DFT results

Compound; Case; Functional; Remark; ⟨τ_ph-def⁻¹⟩ at 2 THz (mass difference only) [ns⁻¹]; ⟨τ_ph-def⁻¹⟩ at 3 THz (mass difference only) [ns⁻¹]; ⟨τ_ph-def⁻¹⟩ at 4 THz (mass difference only) [ns⁻¹]; ⟨τ_ph-def⁻¹⟩ at 6 THz (mass difference only) [ns⁻¹]; ⟨τ_ph-def⁻¹⟩ at 8 THz (mass difference only) [ns⁻¹]; ⟨τ_ph-def⁻¹⟩ at 12 THz (mass difference only) [ns⁻¹]
beta-silicon carbide; substitutional lead impurity at the carbon site, charge +3, 3 unpaired electrons, no free-carrier scattering, 1e20 defects/cm³; PBEsol (partly with r2SCAN force constants) + T-matrix and Boltzmann transport; "the same calculation in r2SCAN missed its lab check on dopants that give free carriers; leaves out scattering by the defect's spin or reorientation; from a small supercell, whose images affect the defect strongly"; 6.8; 130; 790; 100; 64; 95